Simulation summary

La2Zn5Pb in Cmcm, r2SCAN structure, axes a < c < b / LAK / a-axis ρ₀λ figure of merit in the constant-mean-free-path approximation 16.5 ×10⁻¹⁶ Ω m² / b-axis ρ₀λ figure of merit in the constant-mean-free-path approximation 57.4 ×10⁻¹⁶ Ω m² / ρ₀λ product along c (constant mean free path approximation) 31.6 ×10⁻¹⁶ Ω m² / ρλ product (constant mean free path, from the direction-averaged conductivity) 27.4 ×10⁻¹⁶ Ω m²
Ruddlesden-Popper-type Sr3Ti2O7 with 1 K and 1 Ta substituting for Sr and Ti, respectively, per 2 formula units, lowest arrangement found, stress-free, space group Amm2, the ideal Ruddlesden-Popper cell's axes a ≤ b, single domain at 0 K and fixed strain / DFT-PBEsol (remark: the same calculation in r2SCAN+rVV10 missed its lab check; the cell is polar, so this may be a frozen ferroelectric's response; its symmetry isn't settled) / large-signal permittivity along b over ±1 MV/cm 131 / field-induced polarization along b at 1 MV/cm 11.51 μC cm⁻² / ESD at 1 MV/cm along b 4.62 J/cm³
adsorbate-free Rh (111) facet, Si atom (in C2H6Si; bonded to 2 C, and to 3 Rh of the surface) of reacted SiMe3Cl (split into C2H6Si (on Rh), CH3 (on Rh) and Cl (on Rh)), surface coverage 1.01 nm⁻² / RPBE ΔSCF on r2SCAN+rVV10 geometries (remark: its lab check passed, but had no case like this; other products may be lower) / Si 2p3/2 core-level binding energy relative to EF (calibrated against one experimental peak) 99.30 eV
amorphous HfO2 with 6.7×10¹⁴ OH/cm², reaction Hf(NEtMe)4 → HfC12H32N4(H)* (in which the surface's O-H bond parts, with what it took from the surface in brackets; Hf(NEtMe)4 = tetrakis(ethylmethylamido)hafnium) at a full inhibitor layer of aniline (bound by aniline + OH* → C6H6N* + H2O; 4.2 per nm²), in-plane cell area 1.19 nm² / r2SCAN+rVV10 (remark: a surface atom is drawn up, over an unknown barrier; an unconfirmed saddle; one patch of a glass that a learned potential made) / atoms-in-molecules (AIM) charge of the reacting O atom at the transition state -1.25 e / atoms-in-molecules (AIM) charge of the reacting H atom at the transition state 0.54 e / atoms-in-molecules (AIM) charge of the reacting Hf atom at the transition state 2.39 e / atoms-in-molecules (AIM) charge of the reacting N atom at the transition state -1.20 e
a-InGaZnO4 (cooling rate 3 K/ps), Zn atom (bonded to 5 O and 1 H; to 5 O without the defect; 1.75 Å from the defect) at an O vacancy holding two H (charge 0; as two H on metals; the missing O was bonded to 1 In, 1 Ga and 1 Zn; nearest metals Zn at 2.1 Å, In at 2.1 Å, Zn at 2.7 Å, Ga at 3.0 Å and Ga at 3.1 Å) / LAK on r2SCAN geometries (remark: such values missed their lab check; a learned potential made the glass) / nuclear quadrupole coupling constant C_Q of ⁶⁷Zn -17.1 MHz
rock-salt SnP in Fm-3m / RPBE + Boltzmann transport (remark: the same calculation in r2SCAN missed its lab check) / λ_mfp at 295 K, from ρλ/ρe-ph 8.70 nm / current-weighted electron mean free path at 295 K 8.97 nm
alpha-GeSe in Pnma, interstitial H / DD-RSH-CAM (remark: this method missed its lab check) / max. stable charge state q 1 e / lowest thermodynamically stable charge state -1 e
SeZn, point defect Ni(Zn), μ_tot(q = 0) = 2 μB, μ_tot(q = -1) = 1 μB / HISS (remark: this method missed its lab check) / transition level ε(−/0) measured from the VBM 1.97 eV / transition level ε(−/0) measured down from the CBM 0.89 eV; vs experimental value: SeZn (F-43m): defect level above the valence band = 1.85 eV (for Ni, single acceptor (0/-)), defect level above the valence band = 1.85 eV (for Ni, acceptor (-/0), substitutional on cation site)
amorphous Si3N4, reaction Si-N + HCl → Si-Cl + H-N of one molecule with one Si-N bond, at one 1.65 Å bond picked for a low transition state, with the attacked Si bonded to 4 N, and the leaving N to 3 Si at angles of 118° and 132° to the bond / PBE0-D3(BJ) on r2SCAN+rVV10 geometries (remark: a learned potential made the glass; the molecule falls apart with no barrier; the attacked bond doesn't fully break) / computed supercell band gap at Γ in the product state 4.93 eV
gas-phase ion-pair formation e⁻ + SiH2Et2 → SiHEt2⁺ + H⁻ + e⁻ / r2SCAN-D4//ωB97X-D3(BJ) (remark: not checked against measurements) / thermochemical reaction threshold ΔE(0 K) 9.67 eV
hexagonal La2O3 in P-3m1, Ti on La's site, in its lowest form at each charge / DFT (r2SCAN) (remark: not checked against measurements) / lowest principal value of the force dipole tensor at defect charge q = +1, Fermi level at the top of the valence band (positive when it dilates the crystal) -7.7 eV / elastic dipole tensor, middle principal component, q = +1, EF at VBM, positive if the defect expands the lattice -7.7 eV / maximum principal elastic dipole, charge +1, EF − E_VBM = 0 (positive for expansion) 3.4 eV
theta-NTa / hybrid DFT (HSE06) (remark: not checked against measurements) / a-axis ρ₀λ figure of merit in the constant-mean-free-path approximation 245 ×10⁻¹⁶ Ω m² / ρ₀λ product along c (constant mean free path approximation) 523 ×10⁻¹⁶ Ω m² / direction-averaged ρ₀λ product (constant mean free path approximation) 298 ×10⁻¹⁶ Ω m²
wurtzite ZnO with Mg on 16.7% of the cation sites, (0001) film at -1% biaxial strain, one quasi-random Zn40Mg8O48 cell, uniform polarization reversal through the layered hexagonal structure / DFT (LDA) / switched charge density along c divided by two (Ps) 91.2 μC cm⁻²
4H-polytype SiC, (0001) surface with bilayer steps, remaining dangling bonds terminated by H, reaction SiH2Cl2(g) → SiHCl2* + H* (dissociative adsorption) at two neighbouring atoms of a step's edge (bare C and bare C), in-plane supercell area 2.62 nm² / r2SCAN+rVV10 / Si–C distance for the bond formed in the reaction, in the product 1.90 Å / H–C distance for the bond formed in the reaction, in the product 1.10 Å
4H-SiC (P63mc) doped with bismuth to 1.0×10²¹ cm⁻³ (2.08% of the carbon sites), neutral dopants periodically arranged on hexagonal sites (4 Si neighbors, symmetry 3m), undoped lattice constants from r2SCAN, SOC omitted / TASK on r2SCAN geometries (remark: not checked against measurements; another form is close in energy, and other methods may prefer it; its carriers are neither clearly free nor bound; the valence band edge is ill-defined) / computed in-gap impurity band centroid above the valence band edge 0.24 eV / computed energy of the in-gap impurity band bottom with respect to the valence band edge -0.01 eV / computed energy above the VBM of the top of the impurity band in the bandgap 0.46 eV / occupied fraction of the impurity-derived gap states 100 % / Bi contribution to the impurity band in the band gap 28 % / contribution of the atoms neighboring Bi to the in-gap impurity band 13 %
amorphous indium gallium zinc oxide (In:Ga:Zn = 3:1:1 in atomic ratio) with interstitial hydrogen, number of atoms: 168, sample index: 3 / DFT (r2SCAN) (remark: a learned potential made the glass; not checked against measurements; the RPA puts such levels lower in energy) / position of the (+1/-1) defect level below the bottom of the conduction band (energetically most favourable site for each charge, hydride centres only at -1) -1.35 eV
N-doped amorphous In-Ga-O (one N_O, In:Ga = 2:1), O position with first-shell Ga at 1.87, 1.89 Å and In at 2.41, 2.47 Å in the undefected host, EF at the CB minimum, (1/2)N2 and (1/2)O2 as energy references / hybrid DFT (HSE06) (remark: a learned potential made the glass; not checked against measurements, and a related check on crystals missed; a single hole may be bound too weakly; one site in one model; a lower form of another sort isn't counted) / formation energy at charge 0 4.71 eV
gas-phase dissociative electron attachment e⁻ + MoCpMe → MoCp + CH3⁻ / PBE0-D3(BJ)//ωB97X-D3(BJ) (remark: not checked against measurements) / thermochemical reaction threshold ΔE(0 K) 3.06 eV
otherwise pristine 2×1-reconstructed silicon (001) surface, band of the bend of GeH bonded to three Si (2 modes per cell) at the reacting site before the step Cl* + H* → HCl(g) (at neighbouring atoms of two dimers in one row (Ge-Cl and Ge-H)), 2.4 nm² per periodic cell / DFT-PBEsol (remark: not checked against measurements) / surface-normal component of the infrared intensity per cell 0.0 km/mol
bare TiN(100), reaction [C5H7O2]* + MoCp2H2 → H* + [C5H7O2]MoH(C5H5)2* (MoCp2H2 = bis(cyclopentadienyl)dihydridomolybdenum) at a full inhibitor layer of acetylacetone (enol) (bound by Hacac → C5H7O2* + ½ H2; 3.4 per nm²), less one molecule per cell,, 1.78 nm² cell / optB88-vdW//r2SCAN+rVV10 (remark: not checked against measurements; from a constrained structure, not a true saddle; the constraint may raise the top) / TS energy relative to separated reactants 2.47 eV / Ea from the adsorbed state 3.12 eV
Mn at the fcc Cu Σ7(111) twist grain boundary, one segregated atom for every 1.16 nm² of boundary / DFT (r2SCAN) (remark: only its sign was checked against measurements) / change in ideal work of separation per segregant atom, Rice-Wang thermodynamic model, segregant at its most favourable site on either fracture surface (negative if embrittling) -0.06 eV / W_sep(segregated) − W_sep(clean), solute at the lowest-energy site on either fracture surface -0.01 J m⁻²
CdHf2 in I4/mmm, after r2SCAN structural relaxation / r2SCAN+SOC + Boltzmann transport with a constant relaxation time (remark: the same calculation in r2SCAN missed its lab check on Hall coefficients for a constant mean free path; a component's sign depends on the scattering that is assumed) / ordinary Hall effect (OHE) coefficient in a weak a-axis magnetic field at 295 K (negative for electrons) 14.0 ×10⁻¹⁰ m³/C / low-field ordinary Hall coefficient RH at 295 K for B ∥ c -0.071 ×10⁻¹⁰ m³/C / directionally averaged low-field Hall coefficient R0 at T = 295 K 9.32 ×10⁻¹⁰ m³/C
ZrO2 in the polar orthorhombic Pca2_1 structure with La replacing 12.5% and Ge replacing 6.25% of the cations, charge-balanced by vacancies on 3.12% of the O sites, σ = 0, Zr26La4Ge2O62 SQS (one configuration), lowest path found for P reversal of 32 f.u., no constraint on the path / DFT (r2SCAN) (remark: not checked against measurements; the polar phase is strongly distorted; a more distorted form of the stress-free polar phase is lower) / polarisation switching barrier 87.0 meV per formula unit
gas-phase ion-pair formation e⁻ + Cu(allyl) → Cu⁻ + allyl⁺ + e⁻ / r2SCAN-D4//ωB97X-D3(BJ) (remark: not checked against measurements) / thermochemical reaction threshold ΔE(0 K) 8.85 eV